1. monoclinic ordered BaInAs0.75P0.25 (space group #6): DFT-r2SCAN avg. distance from P to its 2 NNs 2.680 angstrom, avg. distance from As to its 2 NNs 2.761 angstrom
2. BaSbP2 (space group C2/m): DFT-r2SCAN avg. distance from P to its 2 NNs 2.378 angstrom
3. monoclinic ordered Hf2NiAs0.25P0.75 (space group #8): DFT-r2SCAN avg. distance from P to its 2 NNs 2.293 angstrom, avg. distance from As to its 2 NNs 2.369 angstrom
4. monoclinic ordered RbKAgAs0.25P0.75 (space group #8): DFT-HSE06 avg. distance from P to its 2 NNs 2.452 angstrom, avg. distance from As to its 2 NNs 2.544 angstrom
5. Sr2ZnNP (space group P21/m): DFT-PBEsol avg. distance from P to its 2 NNs 2.361 angstrom